Calculations on a La-for-Hf substitution (La_Hf) in monoclinic HfO2 in No. 14 (at the allowed chemical potentials that minimize its formation energy) with r2SCAN with HSE06 band edges yield a formation energy with the Fermi level at midgap of 1.19 eV. With r2SCAN+rVV10 with HSE06 band edges, we obtain for N on Se's site in Al4SnSe7 in Pc (site 2a at 0.21 0.24 0.93, in the growth that favours it most) (remark: further charges may be stable) a formation energy with the Fermi level at midgap of 1.20 eV. With r2SCAN with HSE06 band edges, we obtain for Eu on Ag's site in AgAl3As2Se2 in P-4m2 (in the growth that favours it most) (remark: further charges may be stable) a formation energy with the Fermi level at midgap of 1.62 eV. Calculations on an interstitial Li atom (Li_i) in α-Si3N4 in No. 159 (at the allowed chemical potentials that minimize its formation energy) with r2SCAN with HSE06 band edges (remark: further charges may be stable) yield a formation energy with the Fermi level at midgap of 0.72 eV.